Computed values

At the DFT-HSE06 level, BeZnSe<sub>2</sub> (I-42d, no. 122) shows a calculated energy band gap of 3.61 eV.
According to DFT-HSE06, Bi<sub>2</sub>TeS<sub>2</sub> (R-3m, no. 166) has a calculated energy band gap of 1.13 eV.
According to DFT-r2SCAN, NdPrLi<sub>2</sub>Te<sub>4</sub> (P2/m, no. 10) (remark: 4f levels left out) has a calculated energy band gap of 0.67 eV.
According to r2SCAN+rVV10, Na2Pd2In (P21/m) (no spin) has a calculated energy band gap of 0.00 eV.
According to r2SCAN+U+rVV10, Cu<sub>2</sub>(HCO<sub>3</sub>)(NO<sub>3</sub>)<sub>3</sub> (P2<sub>1</sub>, no. 4) has a calculated energy band gap of 2.21 eV.
According to DFT-HSE06, PrSr<sub>2</sub>SbO<sub>6</sub> (P2<sub>1</sub>/c, no. 14) (remark: 4f levels left out) has a calculated energy band gap of 5.48 eV.
At the DFT-HSE06 level, V<sub>8</sub>Hf<sub>3</sub>PdO<sub>24</sub> (P-1, no. 2) shows a calculated energy band gap of 2.54 eV.
At the DFT-HSE06 level, Sc17TaMo2TcO36 (P1) shows a calculated energy band gap of 2.34 eV.
At the HSE06+D3 level, Si2As4Se (Pnma) shows a calculated energy band gap of 0.85 eV.
According to G0W0 with spin-orbit coupling, Zn4In3GaAs4Te4 (Cm) has a calculated energy band gap of 1.20 eV.
At the r2SCAN+rVV10 level, AlMg<sub>2</sub>Ac<sub>5</sub>Si<sub>2</sub>N<sub>10</sub> (P2<sub>1</sub>/m, no. 11) shows a calculated energy band gap of 1.13 eV.
At the DFT-HSE06 level, CaLaAgHgO4 (P2/m) shows a calculated energy band gap of 3.69 eV.